Task: estimate the DFT (LDA) result for S substituting for P in monoclinic CdGePAs (space group Cc, no. 9) (1 in 8) (remark: doubtful: it includes the strain energy of another functional's geometry).
Answer: substitution energy E$_{sub}$ -0.01 eV

Task: estimate the MACE-MPA-0 (machine-learned potential) result for Nb substituting for In in indium(III) nitride (1 in 18).
Answer: substitution energy E$_{sub}$ -0.85 eV

Task: estimate the PET-OMat-S (machine-learned potential) result for P substituting for S (site 6 of 6) in triclinic Cd$_{4}$Hg$_{3}$S$_{6}$Se (space group P1, no. 1) (1 in 12).
Answer: substitution energy E$_{sub}$ 1.43 eV

Task: estimate the r2SCAN+D3(BJ)-ATM+SOC result for Au substituting for Ag in cubic LaPt$_{4}$Ag (space group F$\bar{4}$3m, no. 216) (1 in 4).
Answer: substitution energy E$_{sub}$ 0.03 eV

Q: What does hybrid DFT (HSE06) give for Pd substituting for Au in AuAg2Sn (space group I-4m2) (1 in 8)?
A: The substitution energy E$_{sub}$ is -0.88 eV.

Q: What does PET-MAD-S 1.6 (machine-learned potential) give for Sb substituting for Te (next to 4 Cd) in trigonal ordered Cd$_{0.75}$Hg$_{0.25}$Se$_{0.25}$Te$_{0.75}$ (space group P3m1, no. 156) (1 in 12)?
A: The substitution energy E$_{sub}$ is 1.52 eV.

Task: estimate the MACE-MPA-0 (machine-learned potential) result for Zn substituting for Hg in tetragonal RhHg$_{2}$ (space group P4/mmm, no. 123) (1 in 16).
Answer: substitution energy E$_{sub}$ -0.32 eV

Q: What does hybrid DFT (HSE06) give for Cd substituting for Ga (site 2 of 3) in InGa5PAs5 (space group P2) (1 in 10) (remark: doubtful: it includes the strain energy of another functional's geometry)?
A: The substitution energy E$_{sub}$ is 1.43 eV.